{"formula": "WFeNi2", "sg": "I4/mmm, tetragonal", "xc": "r²SCAN + spin-orbit coupling", "magnetic anisotropy constant [MJ/m³]": 9.28, "magnetic anisotropy energy [meV per magnetic atom]": 2.8, "magnetic anisotropy field [T]": 55}
{"formula": "Eu2Os2Si2B", "sg": "C2/m, monoclinic", "xc": "DFT-r2SCAN", "quadrupole coupling size (Os) [MHz]": 168, "highest NQR line (Os) [MHz]": 87.2}